First-principles data

## orthorhombic lead(II) zirconate, silicon-for-lead substitution, Wyckoff site 4g, coordinated by 4 O atoms, average bond length 2.50 Å
HSE06 results
nearest-neighbor Si-O distance (charge state +2): 1.65 Å
displacement of Si from the lattice site in charge state +2: 0.73 Å
nearest-neighbor Si-O distance (charge state 0): 1.77 Å
displacement of Si from the lattice site in charge state 0: 0.62 Å
nearest-neighbor Si-O distance (charge state -2): 1.76 Å
displacement of Si from the lattice site in charge state -2: 0.66 Å